Simulation summary

monoclinic HfO2 (space group P21/c), N on O's site next to interstitial H, on the O site with 4 Hf neighbours at a mean 2.20 Å, net spin 1 μB at charge -1 and 0 μB at charge -2, in a metastable form at charge -1 by HISS (remark: one charge is never the lowest (negative U); the pair isn't bound at some charges; the host also self-traps holes; such values missed their lab check) => vertical emission energy if radiative (hole capture at charge -2) 1.57 eV, vertical photoionization energy (hole release from charge -1) 5.59 eV